First-principles data

Q: What does vdW-DF-cx give for YIr₂In (space group No. 194) (lattice fixed to that of YNi₂In)?
A: The electronic DOS in a window of about ±0.2 eV centered on the Fermi energy is 1.101 states/eV per atom.

Q: What does rVV10 give for C₁₄H₁₀Ga₂Cl₄O₄ (space group No. 2)?
A: The theoretical direct gap Eg,dir is 2.883 eV.